First-principles data

When tetragonal Mn<sub>2</sub>GeSn [P4/mmm, #123] (in the Mn<sub>2</sub>GeAl lattice) is calculated with HSE06, the net moment is 1.32 μB/atom. We ran LDA+U on monoclinic MnLiKO<sub>2</sub> [C2/m, #12] (opposite spins on successive (010) layers) and found that its net moment is 0.00 μB/atom.